[DFT (r2SCAN)] lanthanum cobalt boride LaCo4B (space group P6/mmm), (10-12) surface plane: surface energy = 1.80 J/m2
[r2SCAN+rVV10] TiTe3 (space group P21/m), (101) surface: surface energy = 0.26 J/m2
[r2SCAN+rVV10] TlSeS (space group C2), (110) surface plane (remark: may be polar): surface energy = 0.28 J/m2
[r2SCAN+rVV10] K4Sr(CN2)3 (space group Im-3m), (321) surface: surface energy = 0.79 J/m2
[DFT (r2SCAN)] CaNi3 (space group R-3m), (10-11) surface: surface energy = 1.44 J/m2
[DFT (r2SCAN)] Ti3InO (space group Cmcm), (001) surface: surface energy = 1.68 J/m2
[DFT (PBEsol)] A15 Ti3Ir, (210) surface plane: surface energy = 2.30 J/m2
[DFT (r2SCAN)] ZnBeGe2N4 (space group Pmn21), (010) surface: surface energy = 1.12 J/m2
[DFT (r2SCAN)] La3SnSi (space group Cmmm), (130) surface: surface energy = 0.92 J/m2
[r2SCAN+rVV10] ZnSnSbP (space group Cc), (021) surface: surface energy = 0.68 J/m2
[DFT (r2SCAN)] Hf-Nb-Mo compound HfNb2Mo (space group Immm), (110) surface plane: surface energy = 2.49 J/m2
[DFT (r2SCAN)] manganese vanadium germanide Mn2VGe (space group Fm-3m), (110) surface plane: surface energy = 1.49 J/m2
[DFT (r2SCAN)] Sr2CuO2Se (space group P4/mmm), (001) surface (remark: may be polar): surface energy = 1.74 J/m2
[DFT (r2SCAN)] ZrCuSiAs (space group P4/nmm), (110) surface plane: surface energy = 1.54 J/m2
[r2SCAN+rVV10] P (space group C2/m), (201) surface plane: surface energy = 0.16 J/m2
[DFT (r2SCAN)] CuMnTeO6 (space group P42nm), (211) surface: surface energy = 1.09 J/m2